DFT results

We ran LDA on SiGe₃O₈ in Immm and found that its formation energy is -2.35 eV per atom.

We ran PBE on Ge₃N₂O₃ in Cmcm (remark: doubtful: it includes the strain energy of another functional's geometry) and found that its formation energy is -0.70 eV per atom.

When a sheet of SnBiSbTe4 in R3m (1 layer) is calculated with SCAN (remark: doubtful: it includes the strain energy of another functional's geometry), the formation energy is -0.13 eV per atom.

We ran PBE+D3(BJ) on InGaAlAs₃ in P3m1 (remark: doubtful: it includes the strain energy of another functional's geometry) and found that its formation energy is -0.27 eV per atom.

When CsRb₆Na₅O₁₂ in Pmm2 is calculated with MACE-MPA-0 (machine-learned potential), the formation energy is -1.09 eV per atom.

When chalcopyrite copper indium diselenide in I4̄2d is calculated with PBEsol, the formation energy is -0.41 eV per atom. In experiments on it, the formation enthalpy is -200 kJ/mol.

When KPt₂Se₃ in R3̄m is calculated with PET-MAD-S 1.6 (machine-learned potential), the formation energy is -0.76 eV per atom.

When NiCoAl in F4̄3m is calculated with revPBE (remark: doubtful: it includes the strain energy of another functional's geometry), the formation energy is 0.10 eV per atom.